First-principles data

Boltzmann equation in PET-OMat, on a structure that the potential relaxed and DFT didn't gives Ni2GeO4 (Fd-3m) (temperature: 600) a mean relative phonon linewidth at 600 K (BTE, machine-learning potential) of 2.43 %, a MLIP-BTE fraction of phonon thermal conductivity arising from intermode tunneling at 600 K of 4.99 %, a 4ph share of the total scattering rate of heat-carrying phonons at 600 K (phonon BTE with an ML potential) of 6.2 % and a MLIP-BTE mean free path Λ50 at 50% thermal conductivity accumulation at 600 K of 44.5 nm.